Formula; Space group; Case; Method; Remark; Result
Au3Sn2Bi; P21/m; -; DFT (LDA); -; near-Fermi-level density of states (DOS, window half-width ≈ 0.4 eV) 0.426 states/eV per atom
Ti5RhSb2; I4/mcm, no. 140; -; vdW-DF3-opt2; -; near-Fermi-level density of states (DOS, window half-width ≈ 0.4 eV) 1.274 states/eV per atom
LaPd2Al4Si; P4/nmm, no. 129; -; HISS; -; near-Fermi-level density of states (DOS, window half-width ≈ 0.4 eV) 0.269 states/eV per atom
La2AlGe2; P4/mbm; neutral Ge vacancy, 30-atom cell; r²SCAN+SOC; -; near-Fermi-level density of states (DOS, window half-width ≈ 0.4 eV) 0.486 states/eV per atom
HfNbSn2S8; -; neutral vacancy on the Sn sublattice (V(Sn)) (site 2 of 2) in a sheet, periodic cell with 36 atoms; SOGGA; -; near-Fermi-level density of states (DOS, window half-width ≈ 0.4 eV) 0.283 states/eV per atom
Ti3Cr5; Im-3m, no. 229; -; DFT-PBEsol; -; "near-Fermi-level density of states (DOS, window half-width ≈ 0.4 eV) 1.408 states/eV per atom; DOS spin polarization near E_F -15.29 %; max. atomic spin moment m_s 0.600 Bohr magnetons"
CaRh2P2; I4/mmm; Pt substituting for Rh, 1 in 10; BEEF-vdW; -; near-Fermi-level density of states (DOS, window half-width ≈ 0.4 eV) 0.526 states/eV per atom
Mg3Y3CuSi2; P-62m, no. 189; -; AM05; -; near-Fermi-level density of states (DOS, window half-width ≈ 0.4 eV) 0.391 states/eV per atom
HfZr3Cr2Mn6; R3m, no. 160; -; DFT-PBEsol; -; "near-Fermi-level density of states (DOS, window half-width ≈ 0.4 eV) 1.038 states/eV per atom; DOS spin polarization near E_F 18.57 %; max. atomic spin moment m_s 0.969 Bohr magnetons; mixing enthalpy with respect to R-3m Zr2CrMn3 and R-3m Hf2CrMn3 0.544 meV atom⁻¹"
Pd2In3; P-3m1, no. 164; Pt substitutional on Pd (Pt(Pd)), sublattice concentration 1/12; DFT-r2SCAN; -; near-Fermi-level density of states (DOS, window half-width ≈ 0.4 eV) 0.261 states/eV per atom
V2CoGa; P4/mmm, no. 123; neutral Co on the Ga site (Co(Ga)), periodic cell with 32 atoms; r²SCAN+rVV10; -; near-Fermi-level density of states (DOS, window half-width ≈ 0.4 eV) 0.978 states/eV per atom
Nb4GaC3; P63/mmc, no. 194; P substitutional on C (P(C)) (site 1 of 2), dopant: P, 16.7%; DFT-PBEsol; -; near-Fermi-level density of states (DOS, window half-width ≈ 0.4 eV) 0.396 states/eV per atom
La2Pd4InGe3; P-4m2; neutral Ge vacancy (4-fold site), 30-atom cell; DFT-HSE06; -; near-Fermi-level density of states (DOS, window half-width ≈ 0.4 eV) 0.526 states/eV per atom
Hf3Ta3NbC7; I4mm, no. 107; P substitutional on C (P(C)) (site 1 of 7), dopant: P, 14.3%; DFT-r2SCAN; -; near-Fermi-level density of states (DOS, window half-width ≈ 0.4 eV) 0.272 states/eV per atom
Pd13Ag3; Amm2, no. 38; Cu substitutional on Pd (Cu(Pd)) (site 5 of 7), sublattice concentration 1/26; DFT-HSE06; -; near-Fermi-level density of states (DOS, window half-width ≈ 0.4 eV) 0.931 states/eV per atom
Cu2Pd3O8; Imm2, no. 44; -; WC; -; near-Fermi-level density of states (DOS, window half-width ≈ 0.4 eV) 0.425 states/eV per atom
Sc14Hf14Ir19Pd2; P-1, no. 2; middle pair; HSE03; -; near-Fermi-level density of states (DOS, window half-width ≈ 0.4 eV) 0.268 states/eV per atom
Zr2AuB2; Cmmm, no. 65; -; DFT-PBEsol; -; near-Fermi-level density of states (DOS, window half-width ≈ 0.4 eV) 0.478 states/eV per atom
ZrMoS2Te2; P3m1, no. 156; neutral vacancy on the Zr sublattice (V(Zr)), periodic cell with 24 atoms; DFT-HSE06; -; near-Fermi-level density of states (DOS, window half-width ≈ 0.4 eV) 0.205 states/eV per atom
TiMoCoAl; F-43m, no. 216; Mn substitutional on Mo (Mn(Mo)), sublattice concentration 1/8; DFT-r2SCAN; -; "near-Fermi-level density of states (DOS, window half-width ≈ 0.4 eV) 0.548 states/eV per atom; DOS spin polarization near E_F 16.75 %; total spin moment per cell 32.58 Bohr magnetons; max. atomic spin moment m_s 3.653 Bohr magnetons"
LaRhAsO; P4/nmm, no. 129; neutral vacancy on the Rh sublattice (V(Rh)), periodic cell with 32 atoms; DFT-HSE06; -; near-Fermi-level density of states (DOS, window half-width ≈ 0.4 eV) 0.296 states/eV per atom
Cr5Rh; P4/mmm; Mn substituting for Cr (13-fold site), 1 in 20; DFT-PBEsol; doubtful; "near-Fermi-level density of states (DOS, window half-width ≈ 0.4 eV) 1.042 states/eV per atom; DOS spin polarization near E_F 14.93 %; total spin moment per cell 8.29 Bohr magnetons; max. atomic spin moment m_s 2.264 Bohr magnetons"
Hf6RuIn2; P-62m, no. 189; Ga substitutional on In (Ga(In)), sublattice concentration 1/6; BEEF-vdW; -; near-Fermi-level density of states (DOS, window half-width ≈ 0.4 eV) 1.038 states/eV per atom
AgBi3Te4; I4/mmm, no. 139; -; HISS; -; near-Fermi-level density of states (DOS, window half-width ≈ 0.4 eV) 0.396 states/eV per atom